Simulation summary

Crystal, System, Functional, Remark, Result
dissociation of adsorbed C2H4 into adsorbed CH2CH and H on Mo/Si-terminated tetragonal MoSi2(110), -, RPBE//rev-vdW-DF2, -, "ETS − EIS, with the adsorbed reactant as initial state 0.62 eV; transition-state energy relative to the gas-phase reactant 0.26 eV"
the reaction CCHCHCCHC* → CCHCHC* + CHC* on Ni(111), -, optB88-vdW//rev-vdW-DF2, "the same calculation in rev-vdW-DF2 missed its lab check; the barrier may be too low, as DFT didn't follow the whole path", "ETS − EIS, with the adsorbed reactant as initial state 1.21 eV"
*COH → *CO + *H over Ru(0001), -, optB88-vdW//rev-vdW-DF2, the same calculation in rev-vdW-DF2 missed its lab check, "ETS − EIS, with the adsorbed reactant as initial state 1.05 eV"
the reaction MoCl4* → MoCl3* + Cl* on Mo(110) precovered with 10.7 H per nm², 1.12 nm² cell, optB88-vdW//rev-vdW-DF2, the same calculation in rev-vdW-DF2 missed its lab check on clean surfaces' barriers; it may split as it lands, "ETS − EIS, with the adsorbed reactant as initial state 0.27 eV"